Simulation summary

When Ti on Hf's site next to Y on Hf's site in HfO2 in Pca21 (charge 0, spin 1/2, about C1 symmetry) is calculated with r2SCAN on HSE06 geometries (remark: a lower, rearranged state exists; the electron may be partly the host's own), the net spin on all the Hf atoms is -0.02 electrons, the net spin on all the O atoms is 1.05 electrons, the net spin on all the Ti atoms is -0.03 electrons and the net spin on all the Y atoms is 0.00 electrons.